Calculated properties

## InGaZnO4 in the amorphous state, Zn atom (bonded to 5 O; 3.68 Å from the defect) at interstitial H (charge -1; as H on metal; nearest metals Zn at 1.7 Å, Zn at 1.8 Å, In at 2.2 Å, Zn at 2.5 Å and In at 3.2 Å)
r²SCAN results
remark: not checked against measurements; a learned potential made the glass; usually not the lowest form at this charge; without the cell's charged background, about 0.2 eV higher per unit of positive charge; with the core hole its sign may differ
Zn 1s binding energy shift without final-state effects, relative to the Zn average in the defect-free film: -0.50 eV
initial-state chemical shift of the Zn 1s XPS binding energy from the same atom's defect-free value: -0.02 eV

## a-InGaZnO (In:Ga:Zn = 1:1:4), Zn atom (bonded to 4 O; 2.27 Å from the defect) at an O vacancy holding two H (charge +2; as one H on metal and a hydroxyl; the missing O was bonded to 1 Ga and 2 Zn; nearest metals Ga at 1.8 Å, Zn at 1.9 Å, Zn at 2.9 Å, Ga at 3.3 Å and Zn at 3.4 Å)
r²SCAN results
remark: not checked against measurements; a learned potential made the glass; without the cell's charged background, about 0.2 eV higher per unit of positive charge; with the core hole its sign may differ
Zn 1s binding energy shift without final-state effects, relative to the Zn average in the defect-free film: 0.37 eV
initial-state chemical shift of the Zn 1s XPS binding energy from the same atom's defect-free value: 0.65 eV

## amorphous In-Ga-Zn oxide (In:Ga:Zn = 1:3:2), Zn atom (neighbours O at 1.97, 1.97, 2.01 and 2.04 Å; nearest metal Zn at 3.02 Å; 2.65 Å from the defect) at an O vacancy (charge +2; the missing O was bonded to 1 In, 1 Ga and 1 Zn; nearest metals In at 2.2 Å, Ga at 2.5 Å, Zn at 2.7 Å, Zn at 3.0 Å and Ga at 3.8 Å)
r²SCAN results
remark: not checked against measurements; a learned potential made the glass; includes a lasting rearrangement of the glass; without the cell's charged background, about 0.2 eV higher per unit of positive charge; with the core hole its sign may differ
Zn 1s binding energy shift without final-state effects, relative to the Zn average in the defect-free film: -0.46 eV
initial-state chemical shift of the Zn 1s XPS binding energy from the same atom's defect-free value: -0.35 eV

## amorphous In-Zn oxide (In:Zn = 1:3), Zn atom (bonded to 4 O; 2.45 Å from the defect) at an O vacancy holding one H (charge -1; as H on metal; the missing O was bonded to 1 In and 3 Zn; nearest metals Zn at 1.5 Å, Zn at 1.7 Å, Zn at 1.8 Å, Zn at 2.6 Å and Zn at 2.9 Å)
r²SCAN results
remark: not checked against measurements; a learned potential made the glass; metals trap two of the electrons, and in HSE06 such forms are almost never as stable as charge +1; without the cell's charged background, about 0.2 eV higher per unit of positive charge; with the core hole its sign may differ
Zn 1s binding energy shift without final-state effects, relative to the Zn average in the defect-free film: -0.36 eV
initial-state chemical shift of the Zn 1s XPS binding energy from the same atom's defect-free value: 0.00 eV

## amorphous indium zinc oxide with an atomic In:Zn ratio of 1:5, Zn atom (bonded to 4 O and 1 H; to 4 O without the defect; 1.86 Å from the defect) at an O vacancy holding one H (charge -1; as H on metal; the missing O was bonded to 4 Zn; nearest metals Zn at 1.8 Å, Zn at 1.9 Å, Zn at 2.1 Å, Zn at 2.7 Å and Zn at 3.1 Å)
r²SCAN results
remark: not checked against measurements; a learned potential made the glass; it may ionize in a larger cell; metals trap two of the electrons, and in HSE06 such forms are almost never as stable as charge +1; without the cell's charged background, about 0.2 eV higher per unit of positive charge; with the core hole its sign may differ
Zn 1s binding energy shift without final-state effects, relative to the Zn average in the defect-free film: 0.64 eV
initial-state chemical shift of the Zn 1s XPS binding energy from the same atom's defect-free value: 0.38 eV

## a-InGaZnO (In:Ga:Zn = 1:3:6), Zn atom (bonded to 5 O; 3.06 Å from the defect) at an O vacancy holding one H (charge +1; as H on metal; the missing O was bonded to 2 Ga and 2 Zn; nearest metals Ga at 1.8 Å, Ga at 2.3 Å, Zn at 2.3 Å, Zn at 2.5 Å and Zn at 3.2 Å)
r²SCAN results
remark: not checked against measurements; a learned potential made the glass; without the cell's charged background, about 0.2 eV higher per unit of positive charge; with the core hole its sign may differ
Zn 1s binding energy shift without final-state effects, relative to the Zn average in the defect-free film: -0.31 eV
initial-state chemical shift of the Zn 1s XPS binding energy from the same atom's defect-free value: -0.18 eV

## amorphous gallium zinc oxide with an atomic Ga:Zn ratio of 1:5, Zn atom (with a share of the trapped electrons; neighbours O at 2.00, 2.00 and 2.18 Å; nearest metal Zn at 2.41 Å; 2.6 Å from the defect) at interstitial H (charge -1; as a hydroxyl; nearest metals Zn at 2.5 Å, Zn at 2.5 Å, Zn at 2.6 Å, Zn at 2.6 Å and Zn at 3.1 Å)
r²SCAN results
remark: not checked against measurements; a learned potential made the glass; metals trap two of the electrons, and in HSE06 such forms are almost never as stable as charge +1; includes a lasting rearrangement of the glass; without the cell's charged background, about 0.2 eV higher per unit of positive charge; with the core hole its sign may differ
Zn 1s binding energy shift without final-state effects, relative to the Zn average in the defect-free film: 0.38 eV
initial-state chemical shift of the Zn 1s XPS binding energy from the same atom's defect-free value: 0.58 eV

## a-InGaZnO (In:Ga:Zn = 2:1:1), Zn atom (bonded to 4 O; 3.98 Å from the defect) at an O vacancy holding one H (charge +1; as H on metal; the missing O was bonded to 4 In; nearest metals In at 2.0 Å, In at 2.3 Å, In at 2.5 Å, In at 2.7 Å and In at 3.6 Å)
r²SCAN results
remark: not checked against measurements; a learned potential made the glass; without the cell's charged background, about 0.2 eV higher per unit of positive charge; with the core hole its sign may differ
Zn 1s binding energy shift without final-state effects, relative to the Zn average in the defect-free film: -0.42 eV
initial-state chemical shift of the Zn 1s XPS binding energy from the same atom's defect-free value: 0.07 eV